| crystal | system | method | remark | out-of-plane IR intensity per cell [km/mol] |
|---|---|---|---|---|
| α-cristobalite SiO2(101) surface with 4.9 single silanol groups per nm² | band of the O-H stretch of hydrogen-bonded OH bonded to Si (the lower in wavenumber of 2 such; one mode per cell) at the reacting site after the step Hf-O-H* + InMe3 → Hf-O-InMe2* + CH4 (earlier: HfCl4 binds at O-H and loses Cl as HCl, then H2O replaces the grafted group's Cl with OH, releasing HCl (three times)), cell area 1.6 nm² | r2SCAN+rVV10 | not checked against measurements; the product may have lower forms | 420 |